First-principles data

| Crystal | Symmetry | Functional | Theoretical DD-RSH-CAM E_g(min. direct) − E_g(fundamental) [eV] |
|---|---|---|---|
| HgCdSi2As4 | I-4 | DD-RSH-CAM with spin-orbit coupling | 0.00 |
| BaCaNI | R3m | DD-RSH-CAM with spin-orbit coupling | 0.19 |
| As2S9 | R32 | DD-RSH-CAM with spin-orbit coupling | 0.07 |
| B₂AsP | Pna2₁ | DD-RSH-CAM with spin-orbit coupling | 0.00 |